Simulation summary

HSE12s predicts that Ag2TeCl6 (space group R-3) (ordered R3 structure with 67% unlike-atom pairs) (remark: doubtful: it includes the strain energy of another functional's geometry) has an energy relative to the R-3 order with 67% unlike pairs of 0.003 meV/atom.
DFT-HSE06 predicts that BaGa2GeO6 (space group R3) (ordered R3 structure with 67% unlike-atom pairs) has an energy relative to the R-3 order with 67% unlike pairs of 2.850 meV/atom.
DFT-PBEsol predicts that BaAl2TiO6 (space group R-3) (ordered R-3 structure with 33% unlike-atom pairs) has an energy relative to the R-3 order with 67% unlike pairs of 52.63 meV/atom.
SevenNet-l3i5 (machine-learned potential) predicts that Ag2TeBr6 (space group R-3) (ordered R3 structure with 67% unlike-atom pairs) (remark: doubtful: it includes the strain energy of another functional's geometry) has an energy relative to the R-3 order with 67% unlike pairs of 0.391 meV/atom.
DFT-r2SCAN gives Sc2InGaO6 (space group R-3) (ordered R-3 structure with 33% unlike-atom pairs) an energy relative to the R-3 order with 67% unlike pairs of -14.17 meV/atom.